Simulation summary

FrZnVP₆O₁₈ (P1, triclinic) was studied in r2SCAN+U, where its ΔEf equals -2.44 eV atom⁻¹.
Within r²SCAN, La₃CuO₆ (P2/m, monoclinic) is found to have a ΔEf of -2.97 eV atom⁻¹.
Ba₂Au₄Ga₃Sb (P4̄m2, tetragonal) was studied in r²SCAN, where its ΔEf equals -0.63 eV atom⁻¹.
Within r2SCAN+rVV10, Cs₃Ag₂ScCl₈ (P3̄m1, trigonal) is found to have a ΔEf of -1.91 eV atom⁻¹.
Within r²SCAN, Rb₅InPb₈ (R3̄m, rhombohedral) is found to have a ΔEf of -0.32 eV atom⁻¹.
K2CaCu3F12 (C2/m) was studied in r²SCAN, where its ΔEf equals -2.47 eV atom⁻¹.
BiCu3Cr4O12 (Im-3) was studied in r2SCAN+U, where its ΔEf equals -1.63 eV atom⁻¹.
Cs₃U₂SCl₁₀ (I4/mmm, tetragonal) was studied in r2SCAN+U, where its ΔEf equals -2.11 eV atom⁻¹.
Within r2SCAN+rVV10, Nb₃WSe₂S₆ (Imm2, orthorhombic) is found to have a ΔEf of -1.07 eV atom⁻¹.
Within r²SCAN, Cs₄Au₇Sn₂ (R3̄m, rhombohedral) is found to have a ΔEf of -0.42 eV atom⁻¹.
zinc monoarsenide (ZnAs) (Cm, monoclinic) was studied in r²SCAN, where its ΔEf equals -0.15 eV atom⁻¹.
Within r²SCAN, Li₃UN₃ (Pm3̄m, cubic) is found to have a ΔEf of -1.16 eV atom⁻¹.
Within r²SCAN, MnIn12 (Im-3) is found to have a ΔEf of 0.00 eV atom⁻¹.
Within r²SCAN, BaSrAg₂O₄ (I4/mmm, tetragonal) is found to have a ΔEf of -1.62 eV atom⁻¹.
Within r²SCAN, TiNb₁₁ (Cmmm, orthorhombic) is found to have a ΔEf of 0.01 eV atom⁻¹.
Within r2SCAN+U, Ag₂FeNpO₆ (C2/m, monoclinic) is found to have a ΔEf of -1.57 eV atom⁻¹.
Within r²SCAN, CaBiUO2 (I4mm) is found to have a ΔEf of -2.59 eV atom⁻¹.
Within r²SCAN, LaMg₂Cu₂ (I4/mmm, tetragonal) is found to have a ΔEf of -0.13 eV atom⁻¹.
Nb₂VMo₅ (I4/mmm, tetragonal) was studied in r²SCAN, where its ΔEf equals -0.09 eV atom⁻¹.
Within r²SCAN, Ti₂Pd₃Au (P4mm, tetragonal) is found to have a ΔEf of -0.65 eV atom⁻¹.
Fe₂ZrAl (Fm3̄m, cubic) was studied in r²SCAN, where its ΔEf equals -0.15 eV atom⁻¹.
Within r²SCAN, Ag₄Sb (I4/m, tetragonal) is found to have a ΔEf of 0.05 eV atom⁻¹.
Within r²SCAN, NbPt₆Ga (P4/mmm, tetragonal) is found to have a ΔEf of -0.61 eV atom⁻¹.
Mg₅Sn₄Bi (P4/mmm, tetragonal) was studied in r²SCAN, where its ΔEf equals -0.07 eV atom⁻¹.